Simulation summary

Mg2 Se1 Te1 (R3m, No. 160)
functional: strained cells' levels (r²SCAN, without spin-orbit coupling)
holes' deformation potential: 3.5 eV